Within DFT (r2SCAN), Sn_Ir at the Σ3 (111)[11̄0] STGB in CsCl-type IrAl (one solute per 0.62 nm² of boundary area) (remark: not checked against measurements) is found to have a lowest segregation energy, referenced to a substitutional site in bulk IrAl (negative values favour segregation) of -3.19 eV.